Computed values

Q: What does DFT (PBE) give for Co2BiTe [P-6m2]?
A: The anisotropy field Ba (SCF, GGA-PBE) is 37.2 T, the self-consistent PBE magnetic hardness parameter κ is 7.13, the energy-product limit (SCF, GGA-PBE) is 27 kJ/m³ and the μ_0M (PBE) is 0.37 T.

Q: What does DFT (PBE) give for Co₂RhPt [P4/mmm, #123]?
A: The anisotropy field Ba (SCF, GGA-PBE) is 19.8 T, the self-consistent PBE magnetic hardness parameter κ is 3.06, the energy-product limit (SCF, GGA-PBE) is 222 kJ/m³ and the μ_0M (PBE) is 1.06 T.